TaWS4, 2D form, cell parameters taken from TaWSe4 by GGA-PBEsol -> WF 6.0 eV
ordered Hf0.5Zr0.5Se2 in C2/m, no. 12 by PBE+D3(BJ) -> lowest optical phonon frequency at Γ (imaginary shown as negative) 58.87 cm-1